* SnNiLu (Pnma), r2SCAN-optimized geometry with lattice parameters b < a < c: r2SCAN with spin–orbit coupling ballistic conductance per unit area across the (001) plane 0.338 ×10¹⁵ S/m², ballistic conductance per unit area across the (100) plane 0.402 ×10¹⁵ S/m², ballistic conductance per unit area across the (010) plane 0.542 ×10¹⁵ S/m², ballistic conductance per unit area across the (110) plane 0.501 ×10¹⁵ S/m², ballistic conductance per unit area across the (101) plane 0.380 ×10¹⁵ S/m², ballistic conductance per unit area across the (011) plane 0.505 ×10¹⁵ S/m²
* Sn₂Al₂Ba₃ (Immm), structure optimized with r2SCAN, axes chosen so that c > b > a: PBEsol ballistic conductance per unit area across the (111) plane 0.203 ×10¹⁵ S/m²
* NiLaSi (I4₁md), relaxed using the r2SCAN functional: LAK ballistic conductance per unit area across the (001) plane 0.249 ×10¹⁵ S/m², ballistic conductance per unit area across the (100) plane 0.383 ×10¹⁵ S/m², ballistic conductance per unit area across the (110) plane 0.417 ×10¹⁵ S/m², ballistic conductance per unit area across the (101) plane 0.381 ×10¹⁵ S/m², ballistic conductance per unit area across the (111) plane 0.412 ×10¹⁵ S/m²
* Ca5Si3 (I4/mcm), r2SCAN structure: r²SCAN (remark: the structure isn't fully relaxed) ballistic conductance per unit area across the (001) plane 0.0484 ×10¹⁵ S/m², ballistic conductance per unit area across the (100) plane 0.0497 ×10¹⁵ S/m², ballistic conductance per unit area across the (110) plane 0.0506 ×10¹⁵ S/m², ballistic conductance per unit area across the (101) plane 0.0504 ×10¹⁵ S/m², ballistic conductance per unit area across the (111) plane 0.0508 ×10¹⁵ S/m²